Simulation summary

Si on N's site next to interstitial H in beta-Si3N4 (P63/m) (on the N site with 3 Si neighbours at a mean 1.74 Å, net spin 0 μB at charge 0 and 1 μB at charge -1) was studied in HISS (remark: one charge is never the lowest (negative U); such values missed their lab check), where its Franck–Condon shift dFC in charge state 0, from the geometry of charge state -1 equals 1.83 eV and its Franck–Condon shift dFC in charge state -1, from the geometry of charge state 0 equals 1.05 eV. Within r²SCAN, HfO2:Ho (Pca2₁, 12.5% cation-site substitution, 3.12% of O sites vacant for charge balance) (zero external stress, random alloy modelled by one Hf28Ho4O62 SQS) (remark: not checked against measurements) is found to have an orientationally averaged ε∞ of 4.58. Within GGA-PBEsol, tetragonal Ti2N (P4_2/mnm) (anti-rutile-type structure, in shear on (010) along [001], other stresses relaxed) (remark: not checked against measurements) is found to have an engineering shear strain γm corresponding to the stress maximum of 17.5 %. Pd substituting for one Al atom at a depth of 5.4 Å in Al-terminated Al3Ti(110) was studied in r²SCAN+rVV10 on rescaled rev-vdW-DF2 geometries (remark: the same calculation in rev-vdW-DF2 missed its lab check on pure metals), where its energy to replace one aluminum atom with palladium using the elemental solids as reservoirs equals -0.10 eV. Within HSE, a substitutional Ga impurity at the Hf site complexed with a substitutional N impurity at the O site (Ga_Hf–N_O) in ordered Hf0.5Zr0.5O2 (Pc) (chemically ordered alloy, most stable configuration at every charge state) (remark: it may have changed its form; not checked against measurements) is found to have an E_form(ε_biax = +2%) − E_form(ε_biax = 0), (001) plane, q = -2, EF = EV of -80 meV. The band of the Si-H stretch of SiH bonded to Ge and two Si (one mode per cell) at the reacting site after the step Ge2H6(g) → Ge2H5* + H* (at the two atoms of one dimer (bare Si and bare Ge)) on bare Si(001)-2×1 (supercell cross-section 2.4 nm²) was studied in r²SCAN+rVV10 (remark: the product may have lower forms), where its d_avg of the bonds involved in the stretching mode equals 1.493 Å and its axial component of the bond's Cartesian interatomic force constant equals 16.1 eV/Å². The band of the O-H stretch of weakly hydrogen-bonded OH bonded to Ga and In (one mode per cell) at the reacting site after the step O-H* + O-Si(SiCl3)Cl2* → (O)2Si(SiCl3)Cl* + HCl (earlier: Si2Cl6 binds at O-H and loses Cl as HCl; SiCl3 = trichlorosilyl) on InGaZnO4 (amorphous, surface OH: 6.9 nm⁻²) (supercell cross-section 1.2 nm²) was studied in rev-vdW-DF2 (remark: one small patch, and a learned potential made the glass; the product may have lower forms), where its d_avg of the bonds involved in the stretching mode equals 0.979 Å. Within r²SCAN with semicore states, an O atom (bonded to 4 Zn at 1.90 to 2.05 Å) in amorphous In-Zn oxide (In:Zn = 1:3) (defect-free, quenched sample 5) (remark: such values missed their lab check; a learned potential made the glass) is found to have a nuclear quadrupole coupling constant C_Q of ¹⁷O of -1.47 MHz. SiH3Cl* → SiH3* + Cl* on Si-terminated tetragonal WSi2(112) with 14.5 preadsorbed Si atoms/nm² (cell cross-section 1.24 nm^2) was studied in r²SCAN+rVV10//rev-vdW-DF2 (remark: the same calculation in rev-vdW-DF2 missed its lab check on clean surfaces' barriers; the search may have missed a lower arrangement of the layer), where its Ea,app (from the gas-phase reactant) equals -0.02 eV and its difference in gas-referenced transition-state energy between the covered and clean surfaces (covered − clean) equals 0.01 eV. Within RPBE//rev-vdW-DF2, H2 adsorbed on F-precovered Ru(0001) with 11.8 F atoms per nm² (cell cross-section 1.02 nm^2) (remark: a rough estimate, and no saddle) is found to have a penetration energy of the molecule through the preadsorbed layer vs. gas phase of 0.53 eV. Na_i at the core of the undissociated screw dislocation in cubic ZnTe (F-43m) (1/2⟨110⟩ Burgers vector, ⟨110⟩ line direction, most stable core configuration found, defect spacing 17.3 Å along the line) was studied in r²SCAN, where its distance between sodium and its closest atom in the bulk, charge +1 equals 2.83 Å and its q_Löwdin(Na), bulk, defect charge +1 equals 0.57 e. Within HSE06-D3(BJ)//r²SCAN+rVV10, the etch step (*NH)SiF(CH3)2 + H2O(g) → *NH2 + SiF(CH3)2(OH)(g) (H2O breaking the last Si-N back bond) on α-cristobalite SiO2(101) with 4.9 single silanols per nm² (1.63 nm² cell) (remark: not checked against measurements) is found to have a reactant adsorption energy (negative if bound) of -0.53 eV, a reaction energy from separated reactants to separated products of 0.03 eV, an energy change on forming the adsorbed products from the separated reactants of -0.63 eV and a desorption energy of the gas-phase product of 0.66 eV. Within GGA-PBEsol, migration of chlorine in the plane of the coincidence interface between Ir(111) and the N-terminated (111) face of TiN (16:13 surface unit cells, twist angle 13.9°, in-plane strain in TiN of 0.8% and 0.8%) (remark: the same calculation in r2SCAN missed its lab check; an idealized interface) is found to have a Cl_Ir–V_Ir pair migration barrier along [-101] of 2.78 eV, a Cl_Ir–V_Ir pair migration barrier along [1-21] of 2.78 eV, a migration energy of the Cl interstitial or interstitialcy along [-101] of 1.82 eV and a migration energy of the Cl interstitial or interstitialcy along [1-21] of 1.82 eV. Within HSE06 (relaxed in HSE06), hydrogen interstitial (H_i) in a-Al-Sn-Zn-O with Al:Sn:Zn = 1:2:4 (no. of sampled sites that can trap electrons: 12, Fermi level position: CBM) (remark: a learned potential made the glass; not checked against measurements) is found to have a fraction of sites with thermodynamically stable charge state +1 of 83 % and a fraction of sites with thermodynamically stable charge state -1 of 17 %. In2O3 (Ia-3) with B on 3.12% of the In sites (9.5×10²⁰ cm⁻³) (periodic array of neutral dopants, site beside 6 O, at the undoped r2SCAN lattice, site symmetry 1, no spin-orbit coupling) was studied in HSE06 on r²SCAN geometries (remark: not checked against measurements), where its calculated host bandgap before doping equals 2.587 eV. The reaction Ta(NMe2)5 → Ta(NMe2)4* + NMe2* (dissociative adsorption) on clean Al(111) (periodic surface cell, 1.10 nm²) was studied in r²SCAN+rVV10 (remark: this method missed its lab check on barriers; a lower path may exist; the saddle may be that of another motion), where its surface reaction barrier from the adsorbed reactant, E_act equals 0.89 eV, its saddle-point energy relative to the separated reactants equals 0.06 eV and its maximum uphill energy along the reaction pathway, from any state to any later one equals 0.89 eV. Within harmonic transition-state theory on r²SCAN+rVV10//rev-vdW-DF2, CH2N* → HCN* + H* on Al/Ru-terminated RuAl(110) (remark: the same calculation in rev-vdW-DF2 missed its lab check on barriers; the slab's lower magnetic state isn't used) is found to have a log₁₀ of the forward rate constant kf (s⁻¹) at 200 °C of 7.1, a log₁₀ of the forward rate constant kf (s⁻¹) at 300 °C of 8.2, a log₁₀ of the forward rate constant kf (s⁻¹) at 400 °C of 8.9 and a 300 °C reverse rate constant per site at unit coverages, log10(k/s⁻¹) of 2.7. Within LAK ΔSCF on r²SCAN geometries, a Ga atom (with a share of the trapped electrons; neighbours O at 1.88, 1.89 and 1.93 Å; nearest metal Ga at 2.60 Å; 1.42 Å from the defect) at an O vacancy (charge 0; the missing O was bonded to 3 Ga; nearest metals Ga at 1.4 Å, Ga at 1.7 Å, Ga at 2.4 Å, Ga at 3.5 Å and In at 3.6 Å) in a-InGaZnO (In:Ga:Zn = 1:4:1) (remark: not checked against measurements; a learned potential made the glass) is found to have a Ga 2p BE shift vs. mean Ga BE of the defect-free film of -0.49 eV. Within RPBE, a substitutional Hf impurity (Hf_Fe) in ferrite (Fe) (remark: this method missed its lab check) is found to have a defect relaxation volume of 10.5 Å³, a formation energy sensitivity to equibiaxial tensile strain in the (110) plane, ∂E_form/∂ε of -129 meV/% and a ∂E_form/∂ε for [100] uniaxial loading with free lateral relaxation, tensile strain positive of -34 meV/%. Within rev-vdW-DF2//r²SCAN+rVV10, the etch step (*C)2(*CH)CH + NF2(g) → (*C)2(*CH)C• + NHF2(g) (NF2• taking H) on mono-H-terminated diamond(100)-(2×1) with one H per dimer atom (supercell cross-section 1.01 nm²) (remark: not checked against measurements; the product is barely a minimum) is found to have an energy change on forming the adsorbed products from the separated reactants of 0.79 eV and a desorption energy of the gas-phase product of 0.52 eV. The etch step (*N)(*O)2Si(OH) + H2O(g) → (*O)2Si(OH)2 + *NH (H2O breaking the Si-N back bond, with a neighbouring group of the surface as the proton's relay) on amorphous Si2N2O with NH2, OH and NH surface densities of 1.7, 3.4 and 3.4 nm⁻², respectively (at the silicon atom originally bound to oxygen at 1.62, 1.63 and 1.63 Å and to nitrogen at 1.71 Å, with the 1.71 Å bond being cleaved, 1.18 nm² slab model) was studied in HSE06-D3(BJ)//r²SCAN+rVV10 (remark: not checked against measurements; one patch of a glass that a learned potential made; one site of one small amorphous model; the surface is metastable, as it has a lower form), where its reactant adsorption energy (negative if bound) equals -0.95 eV. Ba on Li's site in ferroelectric LiNbO3 (R3c) was studied in DD-RSH-CAM (remark: a further charge may be stable; this method missed its lab check), where its max. stable charge state q equals 1 e and its q_min (lowest stable charge state) equals 0.00 e. A substitutional Ta impurity at the Ga site (Ta_Ga) in wurtzite GaN (P6_3mc) (charge +1, spin 1/2, about Cs symmetry, nucleus: N with 3 Ga at 1.97 to 1.98 Å and 1 Ta at 2.02 Å, 2.02 Å from the atom with the most spin) was studied in PBEsol on HSE06 geometries, where its isotropic part of the nitrogen-14 hyperfine tensor equals 0.10 MHz, its dipolar hyperfine coupling T of ¹⁴N (A∥ = A_iso + 2T) equals 1.00 MHz, its ¹⁴N NQCC equals -1.05 MHz and its spin-up minus spin-down electron count in the atom's Voronoi cell equals 0.035 electrons. A substitutional B impurity at the Be site (B_Be) in wurtzite BeO (spin-polarized, total moment 0 μB at charge state -1 and 1 μB at charge state -2) was studied in r²SCAN (remark: it has rearranged away from the named sites; one charge is never the lowest (negative U); such values missed their lab check), where its Franck–Condon shift dFC in charge state -1, from the geometry of charge state -2 equals 2.55 eV, its SHR in charge state -1, from the geometry of charge state -2 equals 40, its effective phonon energy ħΩ in charge state -1, along the -1/-2 configuration coordinate equals 59 meV, its effective phonon energy ħΩ in charge state -2, along the -1/-2 configuration coordinate equals 53 meV and its PL FWHM (0 K, hole capture, initial charge -2) equals 0.74 eV. the transition state for the gas-phase protolysis reaction Ga(C2H5)2(OH) + H2O → Ga(C2H5)(OH)2 + C2H6 (singlet PES) was studied in ωB97X-D3(BJ), where its r_H–C (forming bond) equals 1.44 Å and its H–C Mayer bond order (forming bond) equals 0.40. Within ωB97M-V with measured sublimation enthalpies, the reaction of Mo(C6H6)2 gas with 12 O2 gas to form solid molybdenum, 12 CO2(g) and 6 H2(g) (remark: this method missed its lab check) is found to have a ΔH_rxn(298 K) of -51.44 eV. The etch step CF4(g) → CF2 (on 1 W) + 2 F (each on 1 W) (CF4 breaking its C-F bond) on clean W(110) (1.13 nm^2 surface supercell) was studied in rev-vdW-DF2//r²SCAN+rVV10 (remark: not checked against measurements), where its adsorption energy before reaction (negative if bound) equals -0.13 eV and its reaction energy relative to the separated reactants equals -2.58 eV. An O atom (bonded to 2 In and 2 Zn; to 3 In and 2 Zn without the defect; 3.00 Å from the defect) at an O vacancy holding one H (charge -1; as H on metal; the missing O was bonded to 3 In; nearest metals In at 1.7 Å, In at 2.3 Å, In at 2.5 Å, In at 3.0 Å and In at 3.0 Å) in amorphous InZnO_x (In/Zn = 2/1) was studied in r²SCAN (remark: such values missed their lab check; a learned potential made the glass; the structure isn't a minimum in HSE06; it may ionize in a larger cell; metals trap two of the electrons, and in HSE06 such forms are almost never as stable as charge +1), where its nuclear quadrupole coupling constant C_Q of ¹⁷O equals 4.39 MHz and its asymmetry parameter of the nuclear quadrupole interaction equals 0.51. An O atom (bonded to 2 In, 1 Ga and 1 Zn; 3.90 Å from the defect) at interstitial H (charge -1; as a hydroxyl; nearest metals Zn at 2.5 Å, Zn at 2.5 Å, Ga at 2.6 Å, Ga at 2.6 Å and Ga at 2.9 Å) in a-InGaZnO (In:Ga:Zn = 1:2:1) was studied in HSE06 on r²SCAN geometries (remark: such values missed their lab check; a learned potential made the glass; metals trap two of the electrons, and in HSE06 such forms are almost never as stable as charge +1; includes a lasting rearrangement of the glass), where its nuclear quadrupole coupling constant C_Q of ¹⁷O equals 3.37 MHz. A substitutional Pt impurity at the Ge site (Pt_Ge) in cristobalite-like GeSe2 (I-42d) was studied in r²SCAN+rVV10 (remark: this charge state isn't settled), where its Bader charge on Pt for defect charge state q = 0 equals 0.08 e. a perfect crystal of fcc Ag (pulled normal to (111) at 0 K with the lateral lattice held and no shear, in its smallest cell, which allows no slip, tension positive) was studied in r²SCAN, where its σn at ε = 18% equals 12.9 GPa, its σn at ε = 21% equals 13.0 GPa, its σn at ε = 21.75% equals 13.0 GPa, its σn at ε = 22.5% equals 13.0 GPa, its σn at ε = 24% equals 12.8 GPa and its σn at ε = 27% equals 12.1 GPa. Within ωB97M-V/C-PCM//B3LYP-D4, the Si–N bond-breaking reaction between H2F3⁻ and a cluster mimicking silicon nitride (Si(NHSiH3)(NH2)2-NH2) under aqueous conditions (plus 3 explicit H2O, etchant conc. 1 M, proceeding associatively) (remark: this method missed its lab check) is found to have a Gibbs free energy of the reactant complex relative to the separated reactants at 25 °C of 8.3 kJ/mol, a ΔG_TS1 relative to the sum of the isolated reactants (Si–F bond making, T = 25 °C) of 34.9 kJ/mol, a Gibbs energy change from the separated reactants to the first intermediate (adduct) at 25 °C of -30.5 kJ/mol, a relative Gibbs energy of the adduct INT2 (25 °C, separated reactants as zero) of -32.3 kJ/mol, a relative Gibbs energy of TS2 (Si-N cleavage and H transfer, 25 °C, separated reactants = 0) of -10.3 kJ/mol and a ΔG(separated reactants → product complex) at 25 °C of -86.9 kJ/mol.